Computed values

HSE06 gives LiZnNb3O9 [P3c1] a calculated lowest direct bandgap of 4.63 eV.

r²SCAN+rVV10 gives SrAuZn [Pnma] a crystal density of 8.39 g/cm3, an energy above the convex hull of competing phases of -3 meV/atom, an atomisation energy per atom of 3.06 eV atom⁻¹ and a N(E_F) of 0.59 per eV per atom.

rev-vdW-DF2 predicts that Sn3Sb2 [R-3m] has an atomic volume of 30 A^3/atom.

a fit to the RPA's screening (on r²SCAN's bands) gives BaP2O6 [P1] a screening wave vector of 1.39 Å⁻¹.